DFT results

With RPBE, we obtain for Pt(111) a lowest energy of exchange with the subsurface layer of 0.00 eV and an upward shift of OH from the scaling line of 0.24 eV.
With RPBE, we obtain for Pt-covered Ru(0001) strained by −1% at a temperature of 25 °C and a pressure of 1 Pa a lowest energy of exchange with the subsurface layer of 0.97 eV and a barrier for the reaction of atomic oxygen with atomic hydrogen of 0.72 eV.